Ti2S3Se (P3m1), neutral Ti vacancy (next to 6 S), 24-atom host supercell by GFN1-xTB (tight binding) (remark: doubtful: it relaxed to a cell whose proportions differ from the given one's by over 8%) => DOS near EF (about ±0.4 eV) 0.707 states/eV per atom
CaCl2, (111)-oriented slab, ~8 Å thick by HSE06@PBE => conduction band minimum below the vacuum level 1.73 eV